Computed values

Formula	System	Functional	Cu–O distance (bond broken in the reaction) [angstrom]	Mayer bond order of the Cu–O bond broken in the reaction	Al–H distance (bond broken in the reaction) [angstrom]	Mayer bond order of the Al–H bond broken in the reaction	r_Cu–H (bond formed during the reaction) [angstrom]	Cu-H MBO (bond formed on reaction)
transition state of the gas-phase ligand exchange Cu(hfac)(cod) + AlH3 → CuH(cod) + AlH2(hfac)	singlet path, step 2 of 2; cod: 1,5-cyclooctadiene, hfac: hexafluoroacetylacetonate	ωB97X-D3(BJ)	2.36	0.12	1.71	0.60	1.69	0.36